r²SCAN+U predicts that Co$_3$AsO$_6$ (space group R3) has a bulk modulus K of 197 GPa.